First-principles data

[optB88-vdW//r2SCAN+rVV10] clean Ru(0001) surface, reaction HfI4 → HfI3* + I* at a full inhibitor layer of butanal (bound by butanal → C4H7O* + ½ H2; 3.8 per nm²), less one molecule per cell,, 1.57 nm² of surface per supercell (remark: not checked against measurements; the inhibitors move aside, over an unknown barrier): adsorbed-product state energy with respect to the isolated reactants = -3.75 eV
[HSE06-D3(BJ)//r2SCAN+rVV10] amorphous Al2O3 with 7.2 OH per nm², reaction O-H* + Ru(EtCp)2 → O-Ru(EtCp)* + EtCpH (Ru(EtCp)2 = bis(ethylcyclopentadienyl)ruthenium) at a full inhibitor layer of (dimethylamino)trimethylsilane (bound by SiMe3(NMe2) + H* → SiC3H9* + C2H7N; 2.7 per nm²), 1.11 nm² cell (remark: not checked against measurements; one patch of a glass that a learned potential made; the slab has a lower form): E(separated products) − E(separated reactants) = 1.91 eV
[RPBE//rev-vdW-DF2] dissociation of Si(CH3)(OC(CH3)(CHC(CH3)(O)))* into SiOC(CH3)(CHC(CH3)(O))* and CH3* on the Ni(111) surface (remark: not checked against measurements): reaction energy relative to isolated adsorbed species, without coadsorbate interactions = 0.85 eV
[rev-vdW-DF2//r2SCAN+rVV10] clean Mo(110) surface, reaction Mo(cht)(CO)3 → Mo(cht)(CO)2* + CO* (Mo(cht)(CO)3 = tricarbonyl(cycloheptatriene)molybdenum) at a full inhibitor layer of aniline (bound by aniline → C6H6N* + ½ H2; 2.6 per nm²), 1.54 nm² of surface per supercell (remark: not checked against measurements): adsorbed-product state energy with respect to the isolated reactants = -0.08 eV
[optB88-vdW//rev-vdW-DF2] elementary step CH3N(CH3)CHCN(CH3)CH3* + * → CH3N(CH2)CHCN(CH3)CH3* + H* on Co(0001) (remark: not checked against measurements): reaction energy relative to isolated adsorbed species, without coadsorbate interactions = -0.01 eV
[r2SCAN+rVV10//rev-vdW-DF2] the reaction TaCp(CO)3* → TaCp(CO)2* + CO* on Al-terminated Al3Ta(110) (remark: this method puts whole depositions too far uphill): reaction energy relative to isolated adsorbed species, without coadsorbate interactions = -0.13 eV
[ωB97M-V//r2SCAN+rVV10] α-cristobalite SiO2(101) with 4.9 single Si-OH groups per nm², reaction O-SiMe2(NMe2)* + MeOH → O-SiMe2(OMe)* + HNMe2 (co-reactant's ligand exchange; following O-H* + SiMe2(NMe2)2 → O-SiMe2(NMe2)* + HNMe2; the grafted Si is bonded to one O of the surface), slab model with a 1.63 nm² lateral cell (remark: not checked against measurements; the by-product is still bonded): reaction energy ΔE, separated reactants → adsorbed products (before desorption) = 0.26 eV
[RPBE//rev-vdW-DF2] surface decomposition of COH* to CO* + H* on the Si termination of NbSi2(10-12) (remark: not checked against measurements): reaction energy relative to isolated adsorbed species, without coadsorbate interactions = -1.05 eV
[r2SCAN+rVV10//rev-vdW-DF2] the reaction Mo(NH3)F3* → Mo(NH2)F3* + H* on Mo/N-terminated β-Mo2N(001) (remark: this method puts whole depositions too far uphill; may include the slab's own magnetism): reaction energy relative to isolated adsorbed species, without coadsorbate interactions = -1.26 eV
[rev-vdW-DF2//r2SCAN+rVV10] amorphous HfO2 surface bearing 6.7 OH groups per nm², reaction OH* + PhPO3H2 → C6H6O3P* + H2O (with further changes of bonds; PhPO3H2 = phenylphosphonic acid), 1.19 nm² of surface per supercell (remark: not checked against measurements; one patch of a glass that a learned potential made; the gaseous product is hardly bound there): adsorbed-product state energy with respect to the isolated reactants = -1.78 eV
[optB88-vdW//rev-vdW-DF2] reaction WF* + H* → W* + HF* on Si-terminated tetragonal WSi2(112) (remark: this method puts whole depositions too far uphill): reaction energy relative to isolated adsorbed species, without coadsorbate interactions = 2.63 eV
[r2SCAN+rVV10//rev-vdW-DF2] RhCl2* -> RhCl* + Cl* on RhSi(011) with the MnP structure, Si-terminated, in the b < a < c setting (remark: this method puts whole depositions too far uphill): reaction energy relative to isolated adsorbed species, without coadsorbate interactions = -0.45 eV
[optB88-vdW//rev-vdW-DF2] reaction cyclo[CH(SiCl)CHCHCHCH]* → cyclo[CH(Si)CHCHCHCH]* + Cl* on Mo/Si-terminated tetragonal MoSi2(110) (remark: not checked against measurements): reaction energy relative to isolated adsorbed species, without coadsorbate interactions = 0.10 eV
[RPBE//rev-vdW-DF2] the reaction Ir(acac)* → Ir(CH3C(O)CHC(CH2)O)* + H* on Al/Ir-terminated IrAl(110), acac: acetylacetonate (remark: this method puts whole depositions too far uphill): reaction energy relative to isolated adsorbed species, without coadsorbate interactions = -0.23 eV
[rev-vdW-DF2] cyclo[CCH(O)CH2CH2CCHCHCH](ads) + O(ads) → cyclo[C(O)CCHCHCHCCH2CH2](ads) + OH(ads) on Rh(211) (remark: not checked against measurements): reaction energy relative to isolated adsorbed species, without coadsorbate interactions = -0.35 eV
[r2SCAN+rVV10//rev-vdW-DF2] decomposition of CH3C(O)CHC(CH2)O* to CH3C(O)CHCCH2* and O* on the Sc/Si-terminated (010) surface of ScSi indexed with c < a < b (remark: not checked against measurements; the program warned about an electronic state): reaction energy relative to isolated adsorbed species, without coadsorbate interactions = 0.00 eV
[RPBE//rev-vdW-DF2] reaction Ti(NH3)CpCl3* → Ti(HCl)(NH2)CpCl2* on N/Ti-terminated TiN(100) (remark: this method puts whole depositions too far uphill): reaction energy relative to isolated adsorbed species, without coadsorbate interactions = 1.28 eV
[rev-vdW-DF2//r2SCAN+rVV10] Si(001)-(2×1)-H surface in which the nearest equivalent top-layer site not bonded to the reaction site holds one P atom, reaction H* + H* → H2(g) (recombinative desorption) at neighbouring atoms of two dimers in one row (Si-H and Si-H), bare P (no H), cell area 2.36 nm² (remark: not checked against measurements): reaction energy to the separated products = 2.24 eV, surface reaction energy excluding product desorption = 2.16 eV, E_des of the gaseous product = 0.08 eV
[ωB97M-V//r2SCAN+rVV10] a-Si3N4 surface bearing 4.3 NH2 groups and 4.3 NH groups per nm², reaction N-H* + HfCl4 → N-HfCl3* + HCl at a full inhibitor layer of trichloro(propyl)silane (bound by Si(nPr)Cl3 + H* → SiC3H7Cl2* + HCl; 2.6 per nm²), 1.16 nm² of surface per supercell (remark: not checked against measurements; its edge-sharing tetrahedra may be unusually reactive; one patch of a glass that a learned potential made; the slab has a lower form): adsorbed-product state energy with respect to the isolated reactants = 0.25 eV, E(separated products) − E(separated reactants) = 0.49 eV
[RPBE//rev-vdW-DF2] bond scission in SiI3N(C(CH3)(NCH(CH3)2))(CH(CH3)2)* giving iPr-amd* + SiI3* on NiSi(111) with mixed Ni/Si termination, iPr-amd: N,N'-diisopropylacetamidinate (remark: not checked against measurements; a lower, chelated state may have been missed): reaction energy relative to isolated adsorbed species, without coadsorbate interactions = -1.80 eV
[r2SCAN+rVV10//rev-vdW-DF2] the reaction AlCpCl2* → AlCpCl* + Cl* on Al-terminated γ-TiAl(110) (remark: this method puts whole depositions too far uphill; the slab's lower magnetic state isn't used): reaction energy relative to isolated adsorbed species, without coadsorbate interactions = 0.19 eV
[RPBE//r2SCAN+rVV10] otherwise clean Si0.5Ge0.5(001)-2×1, strained to the lattice of Si (−2.0%), reaction SiCl2* → SiCl* + Cl* (decomposition of an adsorbed fragment; the group's Cl moves to a surface Si atom that is two bonds from its site) bridging the two atoms of one dimer (Si and Si), 2.36 nm² cell (remark: not checked against measurements; one random arrangement of the alloy): reaction energy, E(products) − E(reactants) = 0.03 eV, ΔE to the best-site product found = -0.04 eV
[optB88-vdW//r2SCAN+rVV10] bare Cu(111), reaction [C5H7O2]* + Hf(MeCp)2Me(OMe) → Me* + [C5H7O2]Hf(MeCp)2(OMe)* (Hf(MeCp)2Me(OMe) = methoxo(methyl)bis(methylcyclopentadienyl)hafnium) at a full inhibitor layer of acetylacetone (enol) (bound by Hacac → C5H7O2* + ½ H2; 2.7 per nm²), 1.48 nm² cell (remark: not checked against measurements; a product has no bond to the surface, and might desorb): adsorbed-product state energy with respect to the isolated reactants = -1.68 eV
[HSE06-D3(BJ)//r2SCAN+rVV10] GaN (10-10) surface, otherwise clean, reaction CH3* + H* → CH4(g) (recombinative desorption) at two bonded surface atoms (Al-CH3 and N-H), slab model with a 1.32 nm² lateral cell (remark: not checked against measurements): reaction energy to the separated products = 1.67 eV